Formula	Space group	Case	Method	Remark	Result
scandium monoselenide	P6₃/mmc	point defect V_Se (q = 0) (site 1 of 2), 32-site supercell, μ_Sc at the Sc-rich limit	SG4	-	defect formation energy 0.56 eV
Y₃Sn₇ (100) surface	Cmmm	8.7 Å thick film	r2SCAN+rVV10	-	surface energy σ 0.92 J m⁻²
Hf₂TiRh₂NiAl₃	Amm2	point defect Al_Rh (q = 0), 27-atom host supercell, chemical potentials taken from the elemental phases	DFT-HSE06	doubtful: it includes the strain energy of another functional's geometry	defect formation energy 1.72 eV
VNi₆Si	P4/mmm	point defect Ni_Si (q = 0), 32-atom host supercell, chemical potentials taken from the elemental phases	PET-OMat-S (machine-learned potential)	-	defect formation energy 1.58 eV
A15 Mo₃Al	Pm3̄n	-	AM05	-	DOS within ~0.4 eV of EF 0.427 states/eV per atom
TiNbWRu	Pmmm	-	mBEEF	-	DOS within ~0.4 eV of EF 0.605 states/eV per atom
Pb₂SSe	Pmmm	point defect Cl_Se (site 2 of 2), on 1 of 6 sublattice sites	DFT-r2SCAN	-	energy of substitution -0.12 eV
ZrVO4	C2/m	neutral Ar interstitial, 36-atom cell	DFT-PBEsol	-	calculated energy gap between occupied and unoccupied states 0.199 eV
NbPt₆In	P4/mmm	point defect Sc_Nb, on 1 of 4 sublattice sites	DFT-r2SCAN	-	energy of substitution -1.83 eV
EuI2	P21/c	(001) surface, 7.7 Å film	PBEsol+SOC	-	largest local magnetic moment (spin contribution) 6.665 μ_B; max. abs. orbital moment on a single atom 0.050 μ_B
In₃BiSe (010) surface	P2₁/m	8.9 Å thick film	DFT (LDA)	-	calculated energy band gap 0.16 eV
tricopper silicide (0001) surface	P6₃/mmc	6.1 Å thick film	HSEsol	doubtful: it includes the strain energy of another functional's geometry	surface energy σ 1.42 J m⁻²